Calculated properties

Within r2SCAN with spin–orbit coupling, electrons in K2Mg(CO3)2 in R-3m is found to have a Seebeck coefficient at 300 K and a carrier concentration of 1e+18 cm⁻³ of -510 uV/K, a Seebeck coefficient at 300 K and a carrier concentration of 1e+19 cm⁻³ of -314 uV/K, a Seebeck coefficient at 300 K and a carrier concentration of 1e+20 cm⁻³ of -136 uV/K and a Seebeck coefficient at 300 K and a carrier concentration of 1e+21 cm⁻³ of -35 uV/K.
Nb4VS8 in P63/mmc was studied in r2SCAN meta-GGA, where its pressure shift rate of the highest-frequency vibrational mode equals 4.2 cm-1/GPa, its mode gamma of the highest-energy phonon equals 0.86, its minimum mode Grüneisen parameter for frequencies at or above 50 cm-1 equals 0.3 and its bulk modulus (K) equals 85 GPa.
Holes in TaNiTe5 in Cmcm was studied in HSE06 with spin–orbit coupling, where its Seebeck coefficient at 300 K and a carrier concentration of 1e+18 cm⁻³ equals -1 uV/K, its Seebeck coefficient at 300 K and a carrier concentration of 1e+19 cm⁻³ equals -1 uV/K, its Seebeck coefficient at 300 K and a carrier concentration of 1e+20 cm⁻³ equals -1 uV/K and its Seebeck coefficient at 300 K and a carrier concentration of 1e+21 cm⁻³ equals -2 uV/K.
Within r2SCAN meta-GGA, Ag2La in Imma, no. 74 is found to have a La RMS displacement per axis at 298 K of 0.120 Å and an Ag RMS displacement per axis at 298 K of 0.124 Å.
Electron transport in BiGaCo2Nb2 in I-42d, no. 122 was studied in r2SCAN with spin–orbit coupling (remark: The undoped crystal's own electrons and holes change the coefficient by 10 μV/K or more up to 10¹⁹ per cm³ at 900 K, and the second set's often at heavier doping and lower temperature too. Those values hang on the gap, and on giving electrons and holes the same relaxation time. HSE06 gives these bands a gap of 1.25 eV), where its maximum PF/τ at 300 K equals 19 ×10¹⁰ W/(m K² s), its maximum PF/τ at 600 K equals 47 ×10¹⁰ W/(m K² s) and its maximum PF/τ at 900 K equals 66 ×10¹⁰ W/(m K² s).
Within r2SCAN with spin–orbit coupling, Nb2C in P-3m1 (remark: The undoped crystal's own electrons and holes change the coefficient by 10 μV/K or more up to 10²¹ per cm³ at 300 K, up to 10²¹ at 600 K and up to 10²¹ at 900 K, and the second set's often at heavier doping and lower temperature too. Those values, of which some even have their sign reversed, hang on the overlap, and on giving electrons and holes the same relaxation time. r2SCAN can close a real gap. HSE06 gives these bands no gap) is found to have a ratio of a-axis electrical conductivity to relaxation time at 300 K without doping of 170 ×10¹⁸ per Ω m s, a ratio of a-axis electrical conductivity to relaxation time at 600 K without doping of 180 ×10¹⁸ per Ω m s, a ratio of a-axis electrical conductivity to relaxation time at 900 K without doping of 200 ×10¹⁸ per Ω m s, an intrinsic σ/τ along c at 300 K of 200 ×10¹⁸ per Ω m s, an intrinsic σ/τ along c at 600 K of 210 ×10¹⁸ per Ω m s and an intrinsic σ/τ along c at 900 K of 230 ×10¹⁸ per Ω m s.
Bi2Te2S in R3m, no. 160 was studied in r2SCAN+rVV10 and r2SCAN, where its frequency of the strongest IR mode equals 64 cm^-1, its absolute infrared intensity of the most intense band equals 1975 km/mol, its total intensity of the IR-active modes equals 3867 km/mol and its highest polar LO phonon frequency equals 216 cm^-1.
Within r2SCAN meta-GGA, Ag3(NO3)2(N3) in Cmc21 is found to have a frequency of the strongest IR mode of 2064 cm^-1, an absolute infrared intensity of the most intense band of 4721 km/mol, a total intensity of the IR-active modes of 9248 km/mol and a highest polar LO phonon frequency of 2141 cm^-1.
Within r2SCAN meta-GGA, WAl2O6 in P42/mnm, no. 136 (T = 300 K) is found to have a 100 × F_cubic/F_harmonic at classical thermal displacements of 13, a percentage contribution of four-phonon processes to the scattering of heat-carrying phonons of 3 and a percentage contribution of tunneling to thermal conductivity of 4.
ZrCoSbO6 in P42nm, no. 102 was studied in r2SCAN+U, where its average frequency weighted by the Co partial VDOS equals 228 cm^-1, its average frequency weighted by the Zr partial VDOS equals 210 cm^-1, its average frequency weighted by the Sb partial VDOS equals 234 cm^-1 and its average frequency weighted by the O partial VDOS equals 446 cm^-1.
Within r2SCAN+rVV10, Mg2Cd2Te3Se in C2 is found to have a gravimetric heat capacity at constant volume (298 K) of 0.259 kJ/(kg K).
LaCaPS in R3m, no. 160 (T = 600 K) was studied in r2SCAN+rVV10, where its lattice contribution to the thermal conductivity parallel to a equals 3.8 W/m-K, its LTC along the b-axis equals 3.8 W/m-K and its lattice thermal conductivity along the c axis equals 2.3 W/m-K.
ZnO in P63mc was studied in r2SCAN meta-GGA, where its static k value equals 9.2. Measurements on ZnO (wurtzite, P63mc) find a static permittivity of 9.
Within r2SCAN meta-GGA, TaGaO4 in Cmmm, no. 65 (T = 300 K) is found to have an ω at 50% κ_ph accumulation (100 nm grains) of 123 cm^-1 and an ω at 90% κ_ph accumulation (100 nm grains) of 309 cm^-1.
Ti 2p in base-centered orthorhombic (BCO) NiTi (reference: titanium, in space group 194) was studied in r2SCAN meta-GGA, where its BE relative to E_F equals 454.11 eV, its core-electron binding energy shift (ΔCEBE) equals 0.31 eV, its initial-state shift equals 0.25 eV and its core-hole screening contribution to the binding energy shift equals 0.06 eV.
Within r2SCAN meta-GGA, Al3YC3 in P63/mmc, no. 194 is found to have a % change in a per 1% change in cell volume of 0.32 and a percentage change in lattice constant c for a volume change of 1% of 0.36.